{"compound": "RhAl", "space_group": "Pm-3m, No. 221", "system": "Fe diffusing by the vacancy mechanism, replacing rhodium, with a rhodium-site vacancy as its partner", "method": "PBEsol on r2SCAN geometries", "remark": "the same calculation in r2SCAN missed its lab check; an upper bound", "activation energy of diffusion at a fixed vacancy concentration [eV]": 3.99}
{"compound": "nitrogen adatom on platinum (100)", "method": "RPBE", "remark": "not checked against measurements", "adsorption energy from the free atom (negative if bound) [eV]": -4.359}
{"compound": "the reaction Ru(cymene)(chd)* + O* → Ru(cyclo[C(C(CH3)2)CHCHC(CH3)CHCH])(chd)* + OH* on Ru(0001) precovered with 5.0 O per nm²", "system": "1.59 nm² cell, chd: 1,3-cyclohexadiene, cymene: p-cymene", "method": "optB88-vdW//rev-vdW-DF2", "remark": "the same calculation in rev-vdW-DF2 missed its lab check on clean surfaces' barriers", "activation barrier from the separately adsorbed reactants [eV]": 1.88}
{"compound": "MgZnO2 (Pmc21) with Ga on 3.12% of the Mg sites (6.6×10²⁰ cm⁻³)", "system": "ordered alloy, periodic array of neutral dopants, at the undoped r2SCAN lattice", "method": "r2SCAN meta-GGA", "remark": "the same calculation in HSE06 missed its lab check", "change from spin-orbit coupling in the optical effective mass (undoped host with as many electrons in rigid bands) [%]": 0.0}
{"compound": "4H-SiC", "space_group": "P63mc, No. 186", "system": "Si-on-C antisite defect next to vanadium incorporated on the Si sublattice, ground-state configuration in each charge state", "method": "r2SCAN meta-GGA", "remark": "not checked against measurements", "relaxation volume (charge +1, Fermi level at the valence band top) [Å³]": 15.3, "relaxation volume (charge +1, Fermi level at the conduction band bottom) [Å³]": 15.6, "slope of the formation energy with tensile biaxial strain in the (001) plane (charge +1, Fermi level at the valence band top) [meV/%]": -563, "slope of the formation energy with tensile strain under uniaxial stress along [100] (charge +1, Fermi level at the valence band top) [meV/%]": -225}
{"compound": "rhombohedral YOF", "space_group": "R-3m", "system": "interstitial Li", "method": "r2SCAN meta-GGA", "Bader charge of the Li atom (defect charge +1) [e]": 0.91}
{"compound": "a-Al2O3/β-Ga2O3(-201)", "system": "O atom (bonded to 2 Al at 1.78 to 1.83 Å and 1 Ga at 2.17 Å; 2.5 Å from the defect's centre; 0.9 Å into the amorphous Al2O3 from the interface) at an O vacancy (charge 0; 1.0 Å into the amorphous Al2O3 from the interface) in a stack", "method": "HSE06 ΔSCF", "remark": "atoms' shifts narrowly missed their lab check; one small model of the interface; the glass has partly ordered", "core-level O 1s binding-energy shift (relative to the same atom without the defect) [eV]": -0.16}
{"compound": "thermal ALD of Ni2Al3 on Al-terminated Ni2Al3(10-11) from Ni(dmap)2, then Al(N(CH3)2)3, then H2", "system": "doses: 10 Pa for 2 s then 100 Pa for 10 s then 100 Pa for 10 s, with 5 s purges, dmap: 1-dimethylamino-2-propoxide", "method": "a mean-field microkinetic model on RPBE//rev-vdW-DF2 (worse than guessing on published processes)", "remark": "this model missed its lab check; the window may not be saturated; growth from the precursor alone may be false; the precursor already loosens a ligand as it lands; the model has no sink for the precursor's carbon, so any that stays limits growth; saturation is unsure, as dense layers rebuild the surface; near this end, the cycles swing, perhaps falsely, and their mean is taken", "lowest temperature of the ALD window (scanned from 50 to 400 °C) [°C]": 125}
{"compound": "single Ru adatom on one layer of pseudomorphic Zn on Cu(100)", "method": "transition-state theory on RPBE with r2SCAN+rVV10's prefactor", "remark": "not checked against measurements; the adatom is metastable, as it's lower once it enters or rearranges the surface; the adatom is partly embedded, or the surface buckles under it; functionals disagree on its spin; the added element's arrangement is assumed", "rate per path of hopping in the easiest direction (25 °C) [s⁻¹]": 43000, "rate per path of hopping in the easiest direction (100 °C) [s⁻¹]": 1.7e+06, "rate per path of hopping in the easiest direction (250 °C) [s⁻¹]": 1.1e+08, "rate per path of hopping in the easiest direction (400 °C) [s⁻¹]": 1.1e+09}
{"compound": "cubic Sc2O3", "system": "Zr_Sc-V_O associate, charge +1, on the Sc site with 6 O at 2.08 to 2.16 Å, atom: Zr with 5 O at 2.06 to 2.15 Å, part of the defect", "method": "PBEsol ΔSCF on r2SCAN geometries", "remark": "such values missed their lab check, which had only other elements", "core-level Zr 3d binding-energy shift (relative to Zr on Sc's site at charge +1) [eV]": -0.87}
{"compound": "polar Pca2₁ Hf0.5Zr0.5O2 containing Ba on 3.12% of cation sites together with compensating O-site vacancies on 1.56% of O sites", "system": "coherent with the (111) plane of the polar phase at +1% biaxial strain, in its own most stable orientation, one SQS supercell (Zr16Hf15BaO63)", "method": "DFT-LDA", "remark": "not checked against measurements", "shortest edge of the pseudocubic cell [Å]": 5.022, "middle edge of the pseudocubic cell [Å]": 5.053, "longest edge of the pseudocubic cell [Å]": 5.238}
{"compound": "a-InGaZnO4 functionalized with OH at 6.9 groups/nm²", "system": "C atom (in C5HF6O2; bonded to O and 2 C; one of 2 alike) of reacted hexafluoroacetylacetone (enol) (split into C5HF6O2 (on Ga) and H (on O)), coverage = 0.86/nm2", "method": "PBEsol ΔSCF on r2SCAN+rVV10 geometries", "remark": "not checked against measurements; one small patch, and a learned potential made the glass; the surface is metastable, as it has a lower form; other products may be lower; less sure, as electrons probably drifted into a level that the hole pulls down", "core-level C 1s binding-energy shift (relative to C bonded to O and 2 C in gaseous Hhfac, a mean over 2 such atoms) [eV]": -1.94}